Simulation summary

* trigonal molybdenum hemicarbide in P-31m, No. 162: r²SCAN interband ε2 (0.5 eV) 119, interband ε2 (0.75 eV) 64, interband ε2 (1 eV) 38, interband ε2 (1.25 eV) 29, interband ε2 (1.5 eV) 26, interband ε2 (2 eV) 25